{"compound": "C10H9NO", "space_group": "P21", "method": "r2SCAN+rVV10 shifted to the HSE06 gap", "n_a(589 nm)": 1.63, "refractive index n along [010] at λ = 589 nm": 1.85, "refractive index at 589 nm normal to the ab plane": 1.94}
{"compound": "ZrTi6Ge4", "space_group": "R-3m, rhombohedral", "method": "r2SCAN", "absolute value of eQV_zz/h at the titanium nucleus [MHz]": 19.4, "maximum titanium nuclear quadrupole resonance (NQR) frequency [MHz]": 4.07}
{"compound": "Y2Ni4SbAs3", "space_group": "P-4m2", "method": "r2SCAN", "CIELAB lightness L*": 76, "CIELAB red-green coordinate a*": -1, "b* value": 3, "CIELAB chroma": 3}
{"compound": "Sr2Ca2Pd3", "space_group": "C2/m, monoclinic", "method": "r2SCAN", "mean atomic volume [Å3/atom]": 27.0}
{"compound": "Am2Bi", "space_group": "I4/mmm, tetragonal", "method": "r2SCAN+rVV10", "ε_1 at 633 nm": 6.3, "Im(ε) at 633 nm": 8.4}
{"compound": "RbGe3NbO9", "space_group": "P-6c2", "method": "r2SCAN", "ΔE(VB1–VB2) [eV]": 0.01}
{"compound": "GaAs", "space_group": "P4_2/mnm, tetragonal", "method": "r2SCAN+rVV10", "Ga 4s orbital occupancy per atom": 1.1, "occupied Ga 4s band centre relative to the VBM [eV]": -6.99, "Ga 4p orbital occupancy per atom": 1.8, "As 4s orbital occupancy per atom": 1.4, "occupied As 4s band centre relative to the VBM [eV]": -11.00, "As 4p orbital occupancy per atom": 3.6}
{"compound": "YTiP", "space_group": "P4/nmm, tetragonal", "method": "r2SCAN", "stiffness coefficient c11 [GPa]": 189, "stiffness coefficient c12 [GPa]": 91.0, "stiffness coefficient c13 [GPa]": 62.5, "stiffness coefficient c33 [GPa]": 153, "stiffness coefficient c44 [GPa]": 79.9, "stiffness coefficient c66 [GPa]": 99.3}